Simulation summary

We ran MACE-MPA-0 (machine-learned potential) on orthorhombic La₃P₂Se (Immm, no. 71) (remark: without LO-TO splitting) and found that its top zone-centre optical mode is 239 cm⁻¹. When MgCd2O3 (P-3m1) (-0.75% biaxial strain in the (0001) plane) is calculated with PBEsol (remark: without LO-TO splitting), the top zone-centre optical mode is 503 cm⁻¹. When trigonal TiMoSi₂C₄ (P3m1, no. 156) (at 16 GPa) is calculated with HSE06 (remark: without LO-TO splitting), the top zone-centre optical mode is 870 cm⁻¹. We ran r²SCAN on tetragonal Ti₂Bi (I4/mmm, no. 139) (+3% biaxial strain in the (100) plane, other dimensions held) (remark: without LO-TO splitting) and found that its top zone-centre optical mode is 259 cm⁻¹. When orthorhombic tungsten trioxide (Pbcn, no. 60) (at 6 GPa) is calculated with HSE06 (remark: without LO-TO splitting), the top zone-centre optical mode is 1121 cm⁻¹. When cubic MgHfZn₂ (Fm3̄m, no. 225) is calculated with BEEF-vdW (remark: without LO-TO splitting), the top zone-centre optical mode is 238 cm⁻¹. We ran optB88-vdW on LiZn2AlSe4 (I-4) (remark: without LO-TO splitting) and found that its top zone-centre optical mode is 385 cm⁻¹. We ran PET-MAD-S 1.6 (machine-learned potential) on Cs2LiRhF6 (P-3m1) (remark: without LO-TO splitting) and found that its top zone-centre optical mode is 542 cm⁻¹. When orthorhombic Hf₂Zr₂CN₃ (Cmmm, no. 65) is calculated with MACE-MPA-0 (machine-learned potential) (remark: without LO-TO splitting), the top zone-centre optical mode is 535 cm⁻¹. When trigonal PbMg₃SeTe₃ (P3m1, no. 156) is calculated with LDA (remark: without LO-TO splitting), the top zone-centre optical mode is 299 cm⁻¹. We ran PBEsol on tetragonal CaZrIr₂ (P4/mmm, no. 123) (-3% biaxial strain in the (001) plane) (remark: without LO-TO splitting) and found that its top zone-centre optical mode is 254 cm⁻¹. When GaAl2N3 (P4/nmm) (at 20 GPa) is calculated with PBEsol (remark: without LO-TO splitting), the top zone-centre optical mode is 855 cm⁻¹.